ωB97X-D3(BJ) predicts that the gas-phase insertion ScBr3 + GeH2 → Sc(GeH2Br)Br2 has a reacting Sc-Br bond length in reactant 1 of 2.41 Å, a Sc–Br Mayer bond order in the first reactant (reacting bond) of 1.12 and a net charge on the Sc atom in reactant 1 by Hirshfeld partitioning of 0.59 e.

ωB97X-D3(BJ) gives the gas-phase protolysis Sc(OH)Br2 + H2O → Sc(OH)2Br + HBr a reacting Sc-Br bond length in reactant 1 of 2.44 Å, a Sc–Br Mayer bond order in the first reactant (reacting bond) of 1.02, a net charge on the Sc atom in reactant 1 by Hirshfeld partitioning of 0.69 e, a length of the hydrogen–oxygen bond that reacts in the second reactant of 0.96 Å and a H–O Mayer bond order in the second reactant (reacting bond) of 1.00.